DFT results

compound; symmetry; case; method; remark; result
GeSi2O6; C2; -2.4% biaxial strain in the (001) plane, other dimensions held; DFT (PBEsol); -; "strain energy per atom 4.929 meV atom⁻¹; average in-plane normal stress (+ tensile, − compressive) -2.185 GPa"
Ga3AlAs4 (gallium aluminum arsenide); Cm; -1% biaxial strain in the (001) plane; MACE-MPA-0 (machine-learned potential); -; "strain energy per atom 1.667 meV atom⁻¹; average in-plane normal stress (+ tensile, − compressive) -1.147 GPa"
ZnSiO3; R32; +1.5% uniaxial strain along [11-20]; MACE-MPA-0 (machine-learned potential); -; "strain energy per atom 1.075 meV atom⁻¹; uniaxial tensile stress (negative in compression) 2.471 GPa"
ZrO2 (zirconium oxide); Pca2_1; +2% biaxial strain in the (001) plane; PET-MAD-S 1.6 (machine-learned potential); -; "strain energy per atom 11.63 meV atom⁻¹; average in-plane normal stress (+ tensile, − compressive) 7.739 GPa"
WS2; P63/mmc; +1.2% biaxial strain in the (0001) plane; DFT-LDA; -; "strain energy per atom 4.660 meV atom⁻¹; average in-plane normal stress (+ tensile, − compressive) 3.594 GPa"
WMoS2Se2; P-6m2; +2% uniaxial strain along [1-100]; PET-OMat-S+D3(BJ) (machine-learned potential); -; "strain energy per atom 4.237 meV atom⁻¹; uniaxial tensile stress (negative in compression) 3.601 GPa"
rhombohedral LaCrO3; -; -0.75% uniaxial strain along [0001]; MACE-MPA-0 (machine-learned potential); -; "strain energy per atom 0.382 meV atom⁻¹; uniaxial tensile stress (negative in compression) -1.337 GPa"
In2Ga2AlN5 (indium gallium aluminum nitride); C222_1; +1% uniaxial strain along [010], other dimensions held; CHGNet 0.3.0+D3(BJ) (machine-learned potential); -; "strain energy per atom 0.901 meV atom⁻¹; uniaxial tensile stress (negative in compression) 2.289 GPa"
GaAlNP; P3m1; +2% biaxial strain in the (0001) plane, other dimensions held; r2SCAN meta-GGA; -; "strain energy per atom 10.92 meV atom⁻¹; average in-plane normal stress (+ tensile, − compressive) 5.530 GPa"
Ga3AlO6 (gallium aluminum oxide); Cm; -1.5% biaxial strain in the (010) plane, other dimensions held; GFN1-xTB (tight binding); -; "strain energy per atom 4.670 meV atom⁻¹; average in-plane normal stress (+ tensile, − compressive) -4.679 GPa"
rutile-type IrO2; -; -4.5% biaxial strain in the (001) plane; PET-OMAD-S (machine-learned potential); -; "strain energy per atom 71.06 meV atom⁻¹; average in-plane normal stress (+ tensile, − compressive) -25.99 GPa"
gray selenium (Se); -; +3% uniaxial strain along [11-20]; PBE+D3(BJ); -; "strain energy per atom 1.219 meV atom⁻¹; uniaxial tensile stress (negative in compression) 0.544 GPa"
Hf5ZrN6 (hafnium zirconium nitride); P-6m2; -3.6% biaxial strain in the (11-20) plane, other dimensions held; DFT (PBE); doubtful; strain energy per atom 69.01 meV atom⁻¹
Ge4SSe3; Pm; -1% uniaxial strain along [001]; rev-vdW-DF2; -; "strain energy per atom 0.422 meV atom⁻¹; uniaxial tensile stress (negative in compression) -0.529 GPa"
α-NaAlO2; -; +1% uniaxial strain along [1-100]; PBE+D3; -; "strain energy per atom 0.877 meV atom⁻¹; uniaxial tensile stress (negative in compression) 2.946 GPa"
InGaSeTe; Ima2; +0.75% biaxial strain in the (001) plane; r2SCAN meta-GGA; -; "strain energy per atom 0.491 meV atom⁻¹; average in-plane normal stress (+ tensile, − compressive) 0.410 GPa"